Calculated properties

- InGaZnO4 (R3m) with La on 11.1% of the In sites (1.4×10²¹ cm⁻³), crystal with Ga and Zn in separate layers, periodic array of neutral dopants, at the undoped r2SCAN lattice, no spin-orbit coupling: HSE06 on r²SCAN geometries (remark: not checked against measurements) conduction electron group velocity as a fraction of the undoped band's at the filling level for one electron per dopant atom, corrected for folding by the dopant superlattice 1.01, conduction-band spectral weight after unfolding, at the energy one electron per impurity atom would reach 94 %, La character of the conduction band at the Fermi level corresponding to one electron per dopant 0.4 %, contribution of the replaced host atom to the conduction band before doping, at the Fermi level for one electron per dopant 2.9 %
- thermal ALD of CuAl on Al/Cu-terminated η2-CuAl(001) (axes b < c < a) from [Cu(iPr-amd)]2, then Al(N(CH3)2)3, then H2, doses: 10 Pa for 2 s then 100 Pa for 10 s then 100 Pa for 10 s, with 5 s purges, iPr-amd: N,N'-diisopropylacetamidinate: a mean-field microkinetic model on optB88-vdW//rev-vdW-DF2 (worse than guessing on published processes) (remark: this model missed its lab check; growth from the precursor alone may be false; the precursor already loosens a ligand as it lands; the model has no sink for the precursor's carbon, so any that stays limits growth; no growth of CuAl, with solid C favoured; that may be false, as this functional puts deposition too far uphill; the co-reactant alone keeps depositing its own metal; a gap in growth may be false, as a full layer can jam in the model) net growth per cycle (GPC) of Al at 200 °C -0.0078 atoms/nm², net growth per cycle (GPC) of Cu at 200 °C -0.0056 atoms/nm²
- HfO2 (space group Pca21), Al on Hf's site next to Si on Hf's site, charge 0, spin 1/2, about C1 symmetry, nucleus: O with 1 Si at 1.67 Å and 2 Hf at 2.22 to 2.33 Å, 2.67 Å from the atom with the most spin: r²SCAN on HSE06 geometries (remark: a lower, rearranged state exists; the electron may be partly the host's own) net spin within the atom's Voronoi cell 0.018 electrons
- tetragonal (P42/nmc) ZrO$_2$:Sc with Sc at a cation-site fraction of 12.5% and compensating V_O at an O-site fraction of 3.12%, in-plane lattice fixed to the polar phase's (111) plane at 0% biaxial strain, most stable orientation of this phase, one Zr$_{28}$Sc$_4$O$_{62}$ special quasirandom structure: LDA (remark: the same calculation in r2SCAN+rVV10 missed its lab check; the polar phase is strongly distorted) ΔE relative to the polar Pca2_1 film -26.3 meV per formula unit
- amorphous Ga-Zn-O with Ga:Zn = 1:5, Zn atom (neighbours O at 1.93, 1.95 and 2.03 Å; H at 1.64 Å; nearest metal Zn at 2.58 Å; 1.64 Å from the defect) at interstitial H (charge -1; as H on metal; nearest metals Zn at 1.6 Å, Zn at 1.7 Å, Zn at 3.1 Å, Zn at 3.5 Å and Ga at 3.5 Å): HSE06 on r²SCAN geometries (remark: such values missed their lab check; a learned potential made the glass; usually not the lowest form at this charge; includes a lasting rearrangement of the glass; the sign means little, as η is near 1) ⁶⁷Zn quadrupole coupling constant (C_Q) 18.3 MHz, quadrupolar asymmetry 0.91
- wurtzite zinc oxide, Pb$_{Zn}$, charge q = 0, n$_{def}$ = 1×10²⁰ cm⁻³: HSE06 (partly with r²SCAN force constants) + T-matrix and Boltzmann transport (remark: the same calculation in r2SCAN missed its lab check) average phonon-defect relaxation rate 1/τ at 1.5 THz, force-constant change only 20 ns⁻¹, average phonon-defect relaxation rate 1/τ at 2 THz, force-constant change only 160 ns⁻¹, average phonon-defect relaxation rate 1/τ at 3 THz, force-constant change only 46 ns⁻¹, average phonon-defect relaxation rate 1/τ at 4 THz, force-constant change only 42 ns⁻¹
- Sr-substituted polar orthorhombic Hf$_{0.5}$Zr$_{0.5}$O$_2$ with Sr on 6.25% of cation sites and 3.12% of the O sites vacant to compensate it, in-plane lattice fixed to the polar phase's (001) plane at -2% biaxial strain, most stable orientation of this phase, one Hf$_{15}$Zr$_{15}$Sr$_2$O$_{62}$ special quasirandom structure: r²SCAN+rVV10 (remark: not checked against measurements) shortest axis of the pseudocubic unit cell 4.945 angstrom, intermediate edge length of the pseudocubic cell 5.169 angstrom, largest pseudocubic lattice parameter 5.299 angstrom
- gaseous Mo(CO)3(CNMe), name: tricarbonyl(methyl isocyanide)molybdenum: binary-encounter-Bethe (BEB) theory on G0W0 levels//ωB97X-D3(BJ) (remark: not checked against measurements) total EI cross section (50 eV) 22.0 Å², total EI cross section (70 eV) 23.5 Å², total EI cross section (100 eV) 23.2 Å², total EI cross section (200 eV) 18.9 Å², total EI cross section (500 eV) 11.4 Å², total EI cross section (1000 eV) 6.95 Å²